CsK2VF6 (space group P21/c)
functional: r2SCAN+U
heat of formation: -3.14 eV/atom

Ca3MgRh (space group C2/m)
functional: r²SCAN
heat of formation: -0.21 eV/atom

C7H14ClN10NdO6 (space group P-1)
functional: r2SCAN+rVV10
heat of formation: -0.58 eV/atom

Rb4GeS4 (space group P42/nmc)
functional: r2SCAN+rVV10
heat of formation: -1.24 eV/atom

Sr2CuSbS5 (space group Cmc21)
functional: r²SCAN
heat of formation: -1.18 eV/atom

Cs3Ge2Br7 (space group I4/mmm)
functional: r2SCAN+rVV10
heat of formation: -1.37 eV/atom

SrCoGa5 (space group P4/mmm)
functional: r²SCAN
heat of formation: -0.21 eV/atom

Cs2CrCl5 (space group P4/mmm)
functional: r2SCAN+U+rVV10
heat of formation: -1.90 eV/atom

CsPu(AsO4)2 (space group P-3)
functional: r²SCAN
heat of formation: -1.96 eV/atom

KCeHg2Br8 (space group P-1)
functional: r2SCAN+rVV10
heat of formation: -1.27 eV/atom

Sc3Ni2Cu2 (space group C2/m)
functional: r²SCAN
heat of formation: -0.27 eV/atom

La2PtGa10 (space group I4/mmm)
functional: r²SCAN
heat of formation: -0.63 eV/atom

YbU4N5 (space group R-3m)
functional: r²SCAN
heat of formation: -1.56 eV/atom

Ca3PdGa3Si2 (space group P-62m)
functional: r²SCAN
heat of formation: -0.60 eV/atom

Pt12Sn3Bi (space group P4/mmm)
functional: r²SCAN
heat of formation: -0.28 eV/atom

Ni5RhZn4 (space group P4/mmm)
functional: r²SCAN
heat of formation: -0.19 eV/atom

CsYbS2 (space group P63/mmc)
functional: r2SCAN+rVV10
heat of formation: -1.94 eV/atom

Mg2PtSn2 (space group C2/m)
functional: r²SCAN
heat of formation: -0.44 eV/atom

Ca2Rh5B4 (space group Fmmm)
functional: r²SCAN
heat of formation: -0.69 eV/atom

CoCuSb (space group P4/nmm)
functional: r²SCAN
heat of formation: 0.06 eV/atom

Ca6AgGa (space group I4/mmm)
functional: r²SCAN
heat of formation: -0.20 eV/atom

C19H14NP (space group P-1)
functional: r2SCAN+rVV10
heat of formation: 0.06 eV/atom

Ca4PSe2Br (space group P2/m)
functional: r2SCAN+rVV10
heat of formation: -2.04 eV/atom

ScPtIn (space group Pnma)
functional: r²SCAN
heat of formation: -0.99 eV/atom

LiYCdBr6 (space group P-31c)
functional: r2SCAN+rVV10
heat of formation: -1.66 eV/atom

RbMnICl6 (space group Cm)
functional: r2SCAN+U+rVV10
heat of formation: -1.08 eV/atom

Fe8As (space group I4/mmm)
functional: r²SCAN
heat of formation: 0.05 eV/atom

ZrW2O8 (space group P-3m1)
functional: r2SCAN+rVV10
heat of formation: -2.65 eV/atom

Cr5Rh6Pt (space group Immm)
functional: r²SCAN
heat of formation: -0.18 eV/atom

HfFeCoSn (space group F-43m)
functional: r²SCAN
heat of formation: -0.23 eV/atom

Hf3Ta2Ga3 (space group P63/mcm)
functional: r²SCAN
heat of formation: -0.51 eV/atom

K5TlMo4O16 (space group P2/m)
functional: r²SCAN
heat of formation: -2.13 eV/atom